Computed values

TaMoCo₂ (Cmmm) / DFT (PBEsol) / G_VRH 83.69 GPa / Young's modulus E in the Hill approximation 226.9 GPa / Poisson's ratio from the Hill-averaged bulk and shear moduli 0.355 / longitudinal wave velocity of the polycrystalline aggregate 5.451 km/s / transverse sound velocity v_t of the polycrystalline aggregate 2.581 km/s / elastic-constant Debye temperature T_D 367.3 K
SnCdZn₂O₄ (Pm) / MACE-MPA-0 (machine-learned potential) / G_VRH 12.39 GPa / Young's modulus E in the Hill approximation 35.06 GPa / Poisson's ratio from the Hill-averaged bulk and shear moduli 0.414 / longitudinal wave velocity of the polycrystalline aggregate 3.751 km/s / transverse sound velocity v_t of the polycrystalline aggregate 1.434 km/s / elastic-constant Debye temperature T_D 197.8 K
WSO₆ (P4/mmm) / MACE-MPA-0 (machine-learned potential) / G_VRH 127.2 GPa / Young's modulus E in the Hill approximation 313.4 GPa / elastic stiffness coefficient c11 524.3 GPa / elastic stiffness coefficient c12 17.23 GPa / elastic stiffness coefficient c13 27.03 GPa / elastic stiffness coefficient c33 563.1 GPa
AuInV₄Se₈ (F4̄3m) / MACE-MPA-0 (machine-learned potential) / G_VRH 13.38 GPa / Young's modulus E in the Hill approximation 37.59 GPa / elastic stiffness coefficient c11 76.91 GPa / elastic stiffness coefficient c12 60.03 GPa / elastic stiffness coefficient c44 18.22 GPa
TiMoN (P3m1) / PET-OMat-S (machine-learned potential) / G_VRH 103.0 GPa / Young's modulus E in the Hill approximation 267.9 GPa / elastic stiffness coefficient c11 412.1 GPa / elastic stiffness coefficient c12 106.7 GPa / elastic stiffness coefficient c13 147.8 GPa / elastic stiffness coefficient c33 384.4 GPa
In₂GaP₂As (I4̄m2) / MACE-MPA-0 (machine-learned potential) / G_VRH 28.25 GPa / Young's modulus E in the Hill approximation 73.87 GPa / elastic stiffness coefficient c11 106.6 GPa / elastic stiffness coefficient c12 29.36 GPa / elastic stiffness coefficient c13 52.26 GPa / elastic stiffness coefficient c33 95.24 GPa
FeCuSi₂ (Pmn2₁) / PET-OMat-S (machine-learned potential) (remark: doubtful: it relaxed to a cell whose proportions differ from the given one's by over 8%) / G_VRH 64.14 GPa / Young's modulus E in the Hill approximation 167.7 GPa
VNBr (Cmmm) / PET-OMat-S (machine-learned potential) / G_VRH 57.25 GPa / Young's modulus E in the Hill approximation 145.9 GPa
MgCuAl₄O₈ (F4̄3m) / SevenNet-l3i5 (machine-learned potential) / G_VRH 69.06 GPa / Young's modulus E in the Hill approximation 185.2 GPa / elastic stiffness coefficient c11 245.8 GPa / elastic stiffness coefficient c12 167.4 GPa / elastic stiffness coefficient c44 101.0 GPa / Poisson's ratio from the Hill-averaged bulk and shear moduli 0.341
InGaAlN₃ (Cm) / PET-OMAD-S (machine-learned potential) / G_VRH 80.08 GPa / Young's modulus E in the Hill approximation 206.9 GPa
La2AlFeO6 (P4/mmm) / PET-OMat-S (machine-learned potential) / G_VRH 108.9 GPa / Young's modulus E in the Hill approximation 254.3 GPa / elastic stiffness coefficient c11 253.7 GPa / elastic stiffness coefficient c12 65.06 GPa / elastic stiffness coefficient c13 60.53 GPa / elastic stiffness coefficient c33 270.4 GPa
low quartz (SiO₂) / DFT (PBEsol) / G_VRH 34.87 GPa / Young's modulus E in the Hill approximation 80.65 GPa / structural energy difference relative to the P3221 form 0.00 meV/atom / Poisson's ratio from the Hill-averaged bulk and shear moduli 0.156 / longitudinal wave velocity of the polycrystalline aggregate 5.579 km/s [observed: shear modulus 45 GPa (quartz), Young's modulus 76 GPa (quartz, single crystal, whisker, along whisker axis), Poisson's ratio 0.08 (quartz), longitudinal speed of sound 5900 m/s (quartz)]
Cu₂PdH₂ (I4/mmm) / SevenNet-0 (machine-learned potential) / G_VRH 25.85 GPa / Young's modulus E in the Hill approximation 72.72 GPa / elastic stiffness coefficient c11 152.7 GPa / elastic stiffness coefficient c12 103.6 GPa / elastic stiffness coefficient c13 117.2 GPa / elastic stiffness coefficient c33 207.3 GPa
cubic perovskite MgTiO₃ / DFT (PBEsol) / G_VRH 91.63 GPa / Young's modulus E in the Hill approximation 237.4 GPa / elastic stiffness coefficient c11 363.5 GPa / elastic stiffness coefficient c12 108.5 GPa / elastic stiffness coefficient c44 73.27 GPa
NbMo (Cmm2) / PET-OMat-S (machine-learned potential) / G_VRH 56.72 GPa / Young's modulus E in the Hill approximation 156.0 GPa / Poisson's ratio from the Hill-averaged bulk and shear moduli 0.375 / longitudinal wave velocity of the polycrystalline aggregate 5.537 km/s / transverse sound velocity v_t of the polycrystalline aggregate 2.477 km/s / elastic-constant Debye temperature T_D 323.8 K [observed: Nb0.5Mo0.5 (alloy, bcc, Im-3m): Debye temperature 380 K (calorimetric)]
BiSbTe₃ (Cm) / PET-OMat-S+D3(BJ) (machine-learned potential) / G_VRH 16.69 GPa / Young's modulus E in the Hill approximation 43.36 GPa